Simulation summary

| Compound | System | Method | Remark | Principal ¹⁷⁷Hf hyperfine value (smallest in size) [MHz] | Principal ¹⁷⁷Hf hyperfine value (middle in size) [MHz] | Principal ¹⁷⁷Hf hyperfine value (largest in size) [MHz] |
|---|---|---|---|---|---|---|
| monoclinic HfO2 | S_{O}-W_{Hf} pair, charge 0, spin 1, on the O site with 3 Hf at a mean 2.08 Å, about C1 symmetry, nucleus: Hf with 6 O at 2.03 to 2.25 Å and 1 S at 2.53 Å, 3.49 Å from the atom with the most spin | HSE06 hybrid DFT | hardly checked against measurements for such a metal; the isotropic part lacks core polarization | 14.7 | 15.0 | 16.8 |